Calculated properties

## In-Ga-Zn oxide (amorphous, 1:1:4 metal atomic ratio), Zn atom (bonded to 4 O at 1.95 to 2.07 Å), defect-free, melt-quenched sample 5
r²SCAN with semicore states results
remark: such values missed their lab check; a learned potential made the glass; the sign means little, as η is near 1
quadrupole coupling C_Q of ⁶⁷Zn: -16.0 MHz

## the aqueous cleavage of the Si-O bond of Si(OH)2-O in the ring Si(OH)2O(SiH2O)4 (a cluster model of SiO2) by HF with HCl, 3 further explicit waters, etchant at 1 mol/L, its parts already together, associative path
ωB97M-V/C-PCM//B3LYP-D4 results
remark: this method missed its lab check
Gibbs energy barrier at 25 °C (largest rise from the reactants or any minimum reached first): 65.7 kJ/mol
log10 of the Eyring rate per bond in s⁻¹ (25 °C, 1 mol/L of preassociated etchant): 1.3